Crystal & System & Theory & Remark & Result \\
\hline
clean (100) surface of silicon with p(2×2) ordering of buckled dimers & O atom (bonded to H and C, and to Si of the surface) of intact adsorbed iPrOH, at a coverage of 0.85/nm² & PBEsol ΔSCF on r2SCAN+rVV10 geometries & - & E_B(O 1s) (adsorbate-free surface E_vac = 0, calibrated to one experimental line) 539.64 eV \\
Mo(110) surface with a 1/2 ML (2×1) oxygen overlayer in threefold sites & O atom (in CO; bonded to C) of reacted tricarbonyl(2,3-dimethylbutadiene)ruthenium (split into C8H10O2Ru (on Mo and O) and CO (on Mo)), at a coverage of 0.89/nm² & r2SCAN ΔSCF on r2SCAN+rVV10 geometries & its lab check passed, but had no case like this; other products may be lower & E_B(O 1s) (E_F = 0, calibrated to one experimental line) 531.37 eV \\
bare (0001) surface of α-Al2O3 & surface O atom (bonded to 5 Al; 2.1 Å below the adsorbate-free surface's top heavy atom) beside the adsorbed product of the step Hf(NEtMe)4 → Hf(NEtMe)3* + NEtMe*, at a coverage of 0.73/nm² & PBEsol ΔSCF on r2SCAN+rVV10 geometries & its lab check passed, but had no case like this; the product may have lower forms & E_B(O 1s) (adsorbate-free surface E_vac = 0, calibrated to one experimental line) 535.93 eV; XPS chemical shift of O 1s from the substrate component 0.47 eV \\
clean NiAl(110) & O atom (bonded to Mo, and to Al of the surface) of intact adsorbed MoOCl4, at a coverage of 1.08/nm² & PBEsol ΔSCF on r2SCAN+rVV10 geometries & its lab check passed, but had no case like this; may be in another magnetic state; at best metastable, as a reacted form is lower & E_B(O 1s) (E_F = 0, calibrated to one experimental line) 530.10 eV \\
hydroxylated m-HfO2(-111) with terminal and bridging OH coverages of 2.3 and 2.3 nm⁻² & surface O atom (bonded to 2 Hf, and to Hf of the adsorbate; 0.6 Å below the adsorbate-free surface's top heavy atom) beside the adsorbed product of the step O-H* + O-Hf(OH)3* → (O)2Hf(OH)2* + H2O (earlier: HfCl4 binds at O-H and loses Cl as HCl, then H2O replaces the grafted group's Cl with OH, releasing HCl (three times)), at a coverage of 0.76/nm² & HSE06 ΔSCF on r2SCAN+rVV10 geometries & its lab check passed, but had no case like this; the product may have lower forms & E_B(O 1s) (adsorbate-free surface E_vac = 0, calibrated to one experimental line) 535.59 eV; XPS chemical shift of O 1s from the substrate component 0.39 eV \\
dehydrated amorphous SiO2 with strained, exposed Si sites and 1.4 free OH/nm² & O atom (bonded to C and Si) of intact adsorbed Si(nPr)(OMe)3, at a coverage of 0.69/nm² & r2SCAN ΔSCF on r2SCAN+rVV10 geometries & its lab check passed, but had no case like this; one small patch, and a learned potential made the glass; the surface is metastable, as it has a lower form & E_B(O 1s) (adsorbate-free surface E_vac = 0, calibrated to one experimental line) 538.45 eV; XPS chemical shift of O 1s from the substrate component 0.28 eV; initial-state component of the O 1s binding energy shift with respect to the substrate line 0.25 eV; O 1s core-level shift from the substrate line (final-state part only) 0.03 eV \\
hydroxylated anatase TiO2(001) surface (4.7 terminal OH/nm²) & surface O atom (bonded to 3 Ti; 1.9 Å below the surface's top heavy atom; one of 9 alike) & PBEsol ΔSCF on r2SCAN+rVV10 geometries & the real surface's full reconstruction is left out & oxygen 1s ionisation energy referred to the vacuum level and calibrated against one measured line 535.83 eV; XPS chemical shift of O 1s from the substrate component 0.14 eV \\
gaseous 1-methoxy-2-methyl-2-propanol (Hmmp) & O atom (bonded to 2 C), in the isolated-molecule limit & r2SCAN ΔSCF on r2SCAN+rVV10 geometries & - & oxygen 1s ionisation energy referred to the vacuum level and calibrated against one measured line 538.57 eV; ΔBE(O 1s) vs. gas-phase H2O (reference O bonded to 2 H) -1.33 eV; initial-state part of BE(O 1s) − BE(1s of O bonded to 2 H in H2O gas) 0.30 eV; electronic relaxation part of the oxygen 1s XPS shift, referenced to O attached to 2 H in H2O vapour -1.63 eV \\
β-Si3N4(0001) termination carrying 6.0 NH2 + 6.0 NH per nm² & O atom (bonded to N of the surface; accepting 2 H bonds from N) of adsorbed atomic O, at a coverage of 0.67/nm² & HSE06 ΔSCF on r2SCAN+rVV10 geometries & its lab check passed, but had no case like this; at best metastable, as a reacted form is lower & E_B(O 1s) (adsorbate-free surface E_vac = 0, calibrated to one experimental line) 534.52 eV \\
hydroxylated (111)-oriented slab of bixbyite Y2O3 with 3.1 bridged OH groups per nm² & surface O atom (bonded to 4 Y; 1.8 Å below the surface's top heavy atom; one of 12 alike) & HSE06 ΔSCF on r2SCAN+rVV10 geometries & its lab check passed, but had no case like this & oxygen 1s ionisation energy referred to the vacuum level and calibrated against one measured line 532.72 eV; XPS chemical shift of O 1s from the substrate component -0.09 eV \\
clean, distorted cubic TaN(100) surface & O atom (bonded to C, and to Ta of the surface; accepting an H bond from O) of intact adsorbed hexafluoroacetylacetone (enol), at a coverage of 0.65/nm² & RPBE ΔSCF on r2SCAN+rVV10 geometries & its lab check passed, but had no case like this; the thin slab distorts; the surface is metastable, as it has a lower form; the slab is probably too thin, so it may be 0.4 eV off & E_B(O 1s) (E_F = 0, calibrated to one experimental line) 531.90 eV \\
fluorinated wurtzite ZnO(10-10), with 11.9 F per nm² & O atom (in ClMoO2; bonded to Mo) of reacted MoO2Cl2 (split into ClMoO2 (on F, O and Zn) and Cl (on Zn)), at a coverage of 0.75/nm² & HSE06 ΔSCF on r2SCAN+rVV10 geometries & its lab check passed, but had no case like this; the surface is metastable, as it has a lower form; other products may be lower; less sure, as electrons probably drifted into a level that the hole pulls down & E_B(O 1s) (adsorbate-free surface E_vac = 0, calibrated to one experimental line) 538.17 eV; XPS chemical shift of O 1s from the substrate component 0.93 eV \\
gaseous pentaethoxoniobium (Nb(OEt)5) & O atom (bonded to C and Nb; one of 5 alike), in the isolated-molecule limit & RPBE ΔSCF on r2SCAN+rVV10 geometries & its lab check passed, but lacked some of these elements & oxygen 1s ionisation energy referred to the vacuum level and calibrated against one measured line 536.35 eV; ΔBE(O 1s) vs. gas-phase H2O (reference O bonded to 2 H) -3.55 eV \\
amorphous InGaZnO4 with a surface OH density of 6.9 nm⁻² & surface O atom (bonded to 3 Ga; 4.1 Å below the adsorbate-free surface's top heavy atom) beside intact adsorbed AlCl3, at a coverage of 0.86/nm² & PBEsol ΔSCF on r2SCAN+rVV10 geometries & its lab check passed, but had no case like this; one small patch, and a learned potential made the glass; the surface is metastable, as it has a lower form; a bond of the surface opens & E_B(O 1s) (adsorbate-free surface E_vac = 0, calibrated to one experimental line) 535.65 eV; XPS chemical shift of O 1s from the substrate component 1.00 eV \\
Ge(100)-(2×1) slab with one OH at the same end of every dimer in a row and one H at the opposite end & surface O atom (bonded to Ge, and to Si of the adsorbate; level with the adsorbate-free surface's top heavy atom) beside the adsorbed product of the step O-H* + SiH3(NiPr2) → O-SiH3* + HNiPr2, at a coverage of 0.78/nm² & HSE06 ΔSCF on r2SCAN+rVV10 geometries & its lab check passed, but had no case like this; the product may have lower forms & E_B(O 1s) (adsorbate-free surface E_vac = 0, calibrated to one experimental line) 535.53 eV \\
pristine ruthenium (0001) substrate & O atom (in C6H5CoO; bonded to C, and to Ru of the surface) of reacted CoCp(CO)2 (split into C6H5CoO (on Ru) and CO (on Ru)), at a coverage of 0.99/nm² & PBEsol ΔSCF on r2SCAN+rVV10 geometries & its lab check passed, but had no case like this; other products may be lower & E_B(O 1s) (E_F = 0, calibrated to one experimental line) 531.03 eV \\
clean MgO(100) & O atom (bonded to H and C) of intact adsorbed acetic acid, at a coverage of 0.71/nm² & PBEsol ΔSCF on r2SCAN+rVV10 geometries & at best metastable, as a reacted form is lower; less sure, as electrons probably drifted into a level that the hole pulls down & E_B(O 1s) (adsorbate-free surface E_vac = 0, calibrated to one experimental line) 539.91 eV; XPS chemical shift of O 1s from the substrate component 5.87 eV \\
(111) face of TiN with a full O adlayer, one-third H-capped, occupying the positions of the missing next N layer & O atom (bonded to H and C; accepting an H bond from O, donating an H bond to O) of intact adsorbed hexafluoroacetylacetone (enol), at a coverage of 1.08/nm² & r2SCAN ΔSCF on r2SCAN+rVV10 geometries & its lab check passed, but had no case like this; an idealized termination; a bond of the surface opens & E_B(O 1s) (E_F = 0, calibrated to one experimental line) 533.60 eV \\
clean monoclinic ZrO2(-111) slab & surface O atom (bonded to 2 Zr, and to Si of the adsorbate; 0.1 Å above the adsorbate-free surface's top heavy atom) beside reacted SiHCl3 (split into Cl2HSi (on O and Zr) and Cl (on Zr)), at a coverage of 0.75/nm² & r2SCAN ΔSCF on r2SCAN+rVV10 geometries & its lab check passed, but had no case like this; other products may be lower & E_B(O 1s) (adsorbate-free surface E_vac = 0, calibrated to one experimental line) 536.68 eV; XPS chemical shift of O 1s from the substrate component 1.53 eV; initial-state component of the O 1s binding energy shift with respect to the substrate line 0.68 eV; O 1s core-level shift from the substrate line (final-state part only) 0.85 eV \\
pristine copper (111) substrate & O atom (in C8H8O2Ru; bonded to C; one of 2 alike) of reacted tricarbonyl(1,3-cyclohexadiene)ruthenium (split into C8H8O2Ru (on Cu) and CO (on Cu)), at a coverage of 1.14/nm² & RPBE ΔSCF on r2SCAN+rVV10 geometries & its lab check passed, but had no case like this; other products may be lower & E_B(O 1s) (E_F = 0, calibrated to one experimental line) 531.98 eV \\
sandwich of non-crystalline SiO2 between molybdenum (110) slabs enriched in oxygen by 1.8 atoms per nm² & O atom (bonded to 2 Si at 1.62 to 1.63 Å with an angle of 126°; 4.2 Å into the amorphous SiO2 from the electrode's outer plane) in a stack & PBEsol ΔSCF on r2SCAN geometries & atoms' shifts narrowly missed their lab check; one small model of the interface; the stack has a lower, rebuilt form; the oxide's binding energies are probably too high & E_B(O 1s) relative to E_F, calibrated to one measured peak 532.49 eV \\
sandwich of non-crystalline HfO2 between TiN(001) slabs (oxygen content raised by 5.2 atoms per nm²) & O atom (bonded to 3 Hf at 2.03 to 2.23 Å; 2.6 Å from the defect's centre; 4.5 Å into the amorphous HfO2 from the electrode's outer plane) at an O vacancy (4.2 Å into the amorphous HfO2 from the electrode's outer plane) in a stack & r2SCAN ΔSCF & atoms' shifts narrowly missed their lab check; one small model of the interface; the stack has a lower, rebuilt form; includes a wider rearrangement of the stack; atoms move off their sites; the defect has rebonded away from its first site; the oxide's binding energies are probably too high & E_B(O 1s) relative to E_F, calibrated to one measured peak 530.53 eV \\
gaseous formic acid (HCOOH) & O atom (bonded to H and C), in the isolated-molecule limit & r2SCAN ΔSCF on r2SCAN+rVV10 geometries & - & oxygen 1s ionisation energy referred to the vacuum level and calibrated against one measured line 540.75 eV; ΔBE(O 1s) vs. gas-phase H2O (reference O bonded to 2 H) 0.86 eV; initial-state part of BE(O 1s) − BE(1s of O bonded to 2 H in H2O gas) 1.72 eV; electronic relaxation part of the oxygen 1s XPS shift, referenced to O attached to 2 H in H2O vapour -0.86 eV \\
bare NiSi(010), in the setting Pnma, whose b is the shortest axis & O atom (bonded to C, and to Si of the surface) of intact adsorbed CO2, coverage 0.89 per nm² & r2SCAN ΔSCF on r2SCAN+rVV10 geometries & its lab check passed, but had no case like this; the thin slab distorts; the surface is metastable, as it has a lower form & E_B(O 1s) (E_F = 0, calibrated to one experimental line) 531.36 eV \\
pristine platinum (111) substrate & O atom (in CO; bonded to C) of the adsorbed product of the step Mo(CO)6 → Mo(CO)5* + CO*, at a coverage of 0.94/nm² & RPBE ΔSCF on r2SCAN+rVV10 geometries & its lab check passed, but had no case like this; the program warned about the relaxation's electronic state; the product may have lower forms & E_B(O 1s) (E_F = 0, calibrated to one experimental line) 530.36 eV \\
model 2 of the polar SiO2/4H-SiC interfaces & mean line of the regular O atoms inside the amorphous SiO2 in a stack & r2SCAN ΔSCF on HSE06 geometries & one small model of the interface & oxygen 1s photoelectron binding energy E_b below the 4H-SiC valence-band top, calibrated to one experimental reference line 531.47 eV \\
bare Rh(111) & O atom (in CO; bonded to C) of the adsorbed product of the step CoCp(CO)2 → Co(C5H5)(CO)* + CO*, coverage 1.01 per nm² & PBEsol ΔSCF on r2SCAN+rVV10 geometries & its lab check passed, but had no case like this; the product may have lower forms & E_B(O 1s) (E_F = 0, calibrated to one experimental line) 530.51 eV \\